Simulation summary

Compound; Symmetry; Case; experiment; Method; Remark; Result
ordered HgTe0.75Se0.25; P-43m; -; -; optB88-vdW; -; calculated band gap 0.00 eV
Sn3V; I4/mmm; -; -; HISS; -; volume 23.7 Å³ per atom
In2BNP2; Cm; -; -; HISS; -; calculated band gap 0.83 eV
ScAsO3; R3m; lattice fixed to that of YAsO3; -; DFT-PBEsol; without LO-TO splitting; top optical phonon 650 cm⁻¹
WLu2O6; I-42m; -; -; DFT-PBEsol; -; energy of formation -2.97 eV per atom
ZnPbSeTe; R3m; -; -; SevenNet-l3i5+D3(BJ) (machine-learned potential); -; volume 33.2 Å³ per atom
AgCuV3; Cmcm; -; -; DFT (LDA); -; density of states within about 0.4 eV of the Fermi level 0.837 states/eV per atom
Zn2Ag4ScYSr2; C222; -; -; OFR2; doubtful: it includes the strain energy of another functional's geometry; energy of formation -0.18 eV per atom
WTi2B6; R-3m; -; -; hybrid DFT (HSE06); -; bulk modulus 304 GPa
LaHfGa2; Cmmm; -; -; HISS; -; volume 22.2 Å³ per atom
SnHgAg2Se4; I-42m; -; SnHgAg2Se4 (orthorhombic, Pmn21): density 6.523 g/cm³ (calculated from X-ray data); DFT (r2SCAN); -; "density 6.264 g/cm³; mean distance to the nearest neighbour 2.603 Å; lattice constant a 6.037 Å; lattice constant c 12.38 Å; mean distance from Se to its 4 nearest neighbours 2.637 Å"
Ag4AuCu; C2/m; -; -; DFT (LDA); -; lowest optical phonon at the zone centre (negative if imaginary) 65.92 cm⁻¹
epsilon-tantalum nitride; P-62m; -; band gap 0 eV (ε, hexagonal, a metal, no gap); HISS; -; calculated band gap 0.00 eV
Mo2RuIr5Al4; I4/mmm; +1.6% uniaxial strain along [100]; -; hybrid DFT (HSE06); -; volume 13.7 Å³ per atom
BiGaBa; P3m1; -; -; DFT (LDA); -; lowest optical phonon at the zone centre (negative if imaginary) 92.74 cm⁻¹
Cd2PbSeS2; Cm; -; -; TPSS; doubtful: it includes the strain energy of another functional's geometry; energy of formation -0.50 eV per atom